{"formula": "WZrSi2", "sg": "Pmc21", "case": "(010) surface, 15.0 Å film", "xc": "SevenNet-0 (machine-learned potential)", "surface energy γ [J m⁻²]": 2.15}
{"formula": "trigonal Mg3SSe2", "sg": "#156", "case": "(11-20) surface plane, 6.2 Å film", "xc": "GGA-PBEsol", "surface energy γ [J m⁻²]": 0.56}
{"formula": "beta-Co", "case": "(001) surface plane, 3.5 Å film", "xc": "EAM (force field)", "surface energy γ [J m⁻²]": 3.51, "observed": "Co (Fm-3m): mean surface energy 2.282 J/m² (high temperature, near melting point)"}
{"formula": "orthorhombic In3PAsSb", "sg": "#44", "case": "(100) surface plane, 4.4 Å film", "xc": "revPBE+D3(BJ)", "remark": "doubtful: it includes the strain energy of another functional's geometry", "surface energy γ [J m⁻²]": 0.66}
{"formula": "hexagonal Ti2NBr", "sg": "#187", "case": "(11-20) surface plane, 9.3 Å film", "xc": "MACE-MPA-0 (machine-learned potential)", "surface energy γ [J m⁻²]": 0.39}
{"formula": "hexagonal MoN", "sg": "#194", "case": "(10-10) surface plane, 4.9 Å film", "xc": "GGA-PBEsol", "surface energy γ [J m⁻²]": 2.21}
{"formula": "orthorhombic TiNiGe2", "sg": "#31", "case": "(010) surface plane, 11.5 Å film", "xc": "MACE-MPA-0 (machine-learned potential)", "surface energy γ [J m⁻²]": 1.12}
{"formula": "orthorhombic ScZr3Si4", "sg": "#44", "case": "(100) surface plane, 9.5 Å film", "xc": "GGA-PBE", "surface energy γ [J m⁻²]": 2.17}
{"formula": "rhombohedral CuZnSe2", "sg": "#160", "case": "(11-20) surface plane, 3.9 Å film", "xc": "MACE-MPA-0 (machine-learned potential)", "surface energy γ [J m⁻²]": 0.24}
{"formula": "trigonal TiSiC2", "sg": "#156", "case": "(11-20) surface plane, 4.9 Å film", "xc": "PET-OMAD-S (machine-learned potential)", "surface energy γ [J m⁻²]": 2.08}
{"formula": "FeB-type TiSi", "sg": "#62", "case": "(001) surface plane, 7.5 Å film", "xc": "GGA-PBEsol", "remark": "doubtful: it includes the strain energy of another functional's geometry", "surface energy γ [J m⁻²]": 2.70}
{"formula": "orthorhombic HfZrN", "sg": "#31", "case": "(100) surface plane, 6.5 Å film", "xc": "PET-OMAD-S (machine-learned potential)", "surface energy γ [J m⁻²]": 2.28}